SnZrSe2Te2 (Cm, no. 8), -1.2% biaxial strain in the (100) plane by rev-vdW-DF2 => density of states within about 0.2 eV of the Fermi energy 0.296 states/eV per atom, strain-induced change in total energy 2.403 meV atom⁻¹, mean in-plane stress σ∥ (positive = tensile) -1.098 GPa
Fe3GaGe2 (P6/mmm) by r²SCAN => density of states within about 0.2 eV of the Fermi energy 0.408 states/eV per atom, degree of spin polarisation around EF -12.01 %, maximum spin magnetic moment on a single atom 2.215 μB
TaRh2 (Cmmm, no. 65), -0.75% biaxial strain in the (100) plane by r²SCAN => density of states within about 0.2 eV of the Fermi energy 0.441 states/eV per atom, strain-induced change in total energy 2.049 meV atom⁻¹, mean in-plane stress σ∥ (positive = tensile) -2.885 GPa
ScV2 (P6/mmm, no. 191), +3% biaxial strain in the (0001) plane, other dimensions held by rSCAN => density of states within about 0.2 eV of the Fermi energy 0.831 states/eV per atom, average electron speed at the Fermi level 3.103 10⁵ m/s, strain-induced change in total energy 26.98 meV atom⁻¹, mean in-plane stress σ∥ (positive = tensile) 8.297 GPa
FeAuSb4 (P2/m, no. 10), -3% biaxial strain in the (001) plane by v2-sregTM => density of states within about 0.2 eV of the Fermi energy 0.387 states/eV per atom
Ta2MoOs (Fm-3m, no. 225), +4.5% biaxial strain in the (111) plane, other dimensions held by AM05 => density of states within about 0.2 eV of the Fermi energy 0.270 states/eV per atom, average electron speed at the Fermi level 4.454 10⁵ m/s
Ti3MoAl2 (P-3m1), -1.5% uniaxial strain along [0001] by HSE06 (remark: doubtful: the average over energy may be far from the value at the Fermi level itself, and can even change the other way) => density of states within about 0.2 eV of the Fermi energy 0.218 states/eV per atom
Sr2LaWO6 (C2/m), +1% biaxial strain in the (001) plane, other dimensions held by AM05 => density of states within about 0.2 eV of the Fermi energy 0.420 states/eV per atom
Rh2Pd2SbAs (P4mm), +1% uniaxial strain along [110] by r²SCAN+SOC => density of states within about 0.2 eV of the Fermi energy 0.152 states/eV per atom
RhNi3Ag2 (Amm2, no. 38) by r²SCAN+rVV10 => density of states within about 0.2 eV of the Fermi energy 1.089 states/eV per atom, degree of spin polarisation around EF -74.30 %, maximum spin magnetic moment on a single atom 0.784 μB
Mn2B3 (P63/mmc, no. 194) by TASK => density of states within about 0.2 eV of the Fermi energy 0.445 states/eV per atom
In3Al2Sb3P2 (C2/m) by r²SCAN (remark: doubtful) => density of states within about 0.2 eV of the Fermi energy 0.310 states/eV per atom
CoAg2CuIn2 (P3m1, no. 156) by PBEsol => density of states within about 0.2 eV of the Fermi energy 0.659 states/eV per atom, degree of spin polarisation around EF -45.18 %, maximum spin magnetic moment on a single atom 0.774 μB
La5Ag4Sn (P4/mmm, no. 123), +3.38% shear strain between [110] and [001] by PBEsol => density of states within about 0.2 eV of the Fermi energy 1.043 states/eV per atom, strain-induced change in total energy 2.201 meV atom⁻¹, shear component of the stress tensor 0.795 GPa
TaPd6Al (P4/mmm, no. 123), -1% uniaxial strain along [001] by PBEsol => density of states within about 0.2 eV of the Fermi energy 0.127 states/eV per atom, strain-induced change in total energy 0.910 meV atom⁻¹, uniaxial stress (tension positive) -1.885 GPa
Ba4AlInSn2Sb2 (Pm, no. 6) by r²SCAN => density of states within about 0.2 eV of the Fermi energy 0.079 states/eV per atom
Hf4Pt3Pd (Pm) by HSE06 => density of states within about 0.2 eV of the Fermi energy 0.441 states/eV per atom
hcp Al (P63/mmc), -0.8% uniaxial strain along [0001] by HSE12s => density of states within about 0.2 eV of the Fermi energy 0.361 states/eV per atom, average electron speed at the Fermi level 16.66 10⁵ m/s
Nb4Mo3Ni2 (P-3m1) by r²SCAN => density of states within about 0.2 eV of the Fermi energy 1.058 states/eV per atom
V2AuAl (I4/mmm, no. 139) by HSE06 => density of states within about 0.2 eV of the Fermi energy 0.391 states/eV per atom
PbRhO3 (P63/mmc, no. 194), on the lattice of BaRhO3 by MS-B86bl => density of states within about 0.2 eV of the Fermi energy 0.531 states/eV per atom
InCuFe2S4 (I-42m) by r²SCAN => density of states within about 0.2 eV of the Fermi energy 0.232 states/eV per atom, maximum spin magnetic moment on a single atom 3.111 μB
β-niobium subcarbide (P-31m, no. 162), +2.25% shear strain between [11-20] and [1-100] by HSE06 => density of states within about 0.2 eV of the Fermi energy 0.294 states/eV per atom
Ca8Cu (Fm-3m) by r²SCAN (remark: doubtful) => density of states within about 0.2 eV of the Fermi energy 1.143 states/eV per atom
PtAg (R-3m, no. 166), at 2.5 GPa by PBEsol => density of states within about 0.2 eV of the Fermi energy 0.700 states/eV per atom, average electron speed at the Fermi level 5.141 10⁵ m/s
Ta4VWMn2 (P4/mmm, no. 123), +2% biaxial strain in the (001) plane by GAM => density of states within about 0.2 eV of the Fermi energy 0.746 states/eV per atom, strain-induced change in total energy 14.65 meV atom⁻¹, mean in-plane stress σ∥ (positive = tensile) 7.421 GPa
InGeP (P63mc, no. 186), -1.5% biaxial strain in the (11-20) plane by WC => density of states within about 0.2 eV of the Fermi energy 0.413 states/eV per atom
CuCl2, sheet, +2.4% uniaxial strain in its plane, at right angles to a shortest lattice vector by PBEsol (remark: doubtful: a missing or small moment may come from starting with too little spin, or none) => density of states within about 0.2 eV of the Fermi energy 1.044 states/eV per atom
Ge3SSe3Te2 (P3m1, no. 156), -3.6% biaxial strain in the (0001) plane, other dimensions held by mBEEF => density of states within about 0.2 eV of the Fermi energy 0.460 states/eV per atom
MgY2Ag (P4/mmm, no. 123) by rSCAN => density of states within about 0.2 eV of the Fermi energy 0.919 states/eV per atom, average electron speed at the Fermi level 3.014 10⁵ m/s
NbCo4Ti5 (P4/mmm) by MS-PBEl => density of states within about 0.2 eV of the Fermi energy 0.686 states/eV per atom, degree of spin polarisation around EF 28.88 %, maximum spin magnetic moment on a single atom 1.296 μB
Lu2Pd5PtSi (Cm, no. 8) by PBEsol => density of states within about 0.2 eV of the Fermi energy 0.283 states/eV per atom